DFT results

Q: What does B3LYP-D4/C-PCM give for the oxidation by aqueous HO2⁻ of the Si-Si bond at a (100)-like SiF2-Si edge site of the H-terminated Si10 cage model of silicon (3 further explicit waters, etchant at 1 mol/L, multistep oxidation) (remark: this method missed its lab check; rough, as its top isn't a saddle)?
A: The Gibbs energy rise at 25 °C (between the two points that set ωB97M-V's barrier) is 34.0 kJ/mol.

Q: What does r2SCAN-D4/SMD//B3LYP-D4 give for the cleavage of the Si–O bond in Si(OH)3-OH by aqueous H3PO4 (3 further explicit waters, etchant at 1 mol/L, associative path) (remark: this method missed its lab check)?
A: The Gibbs energy of the product complex relative to the separated reactants (25 °C) is 5.2 kJ/mol.